Simulation summary

beta-Ga2O3 (C2/m), C on O's site next to C on O's site | PBE0 (remark: C_O–C_O(+6) may not be converged; C_O–C_O(+4) may not be converged; the host may rearrange around C_O–C_O(+4); the host may rearrange around C_O–C_O(+6)) | (+6/+4) transition level above the valence band: 1.01 eV
HfO2 (Pca21), Sr on Hf's site next to a vacancy of O | r²SCAN (remark: the host may rearrange around Sr_Hf–v_O(+2)) | (+2/0) transition level above the valence band: -0.18 eV
MgPd2PtO6 (Cmmm), Pt vacancy | r2SCAN with HSE06 band edges | (0/-1) acceptor level above the valence band: 0.01 eV | (0/-1) acceptor level below the conduction band: 0.48 eV | (-1/-2) double acceptor level above the valence band: 0.04 eV | (-1/-2) double acceptor level below the conduction band: 0.44 eV
alpha-Al$_{2}$O$_{3}$, pair made of a copper interstitial and zinc on the aluminum site | r²SCAN (remark: Zn_Al–Cu_i(+2) can rearrange into a lower defect; Zn_Al–Cu_i can rearrange into a lower defect) | (+2/+1) double donor level above the valence band: 0.87 eV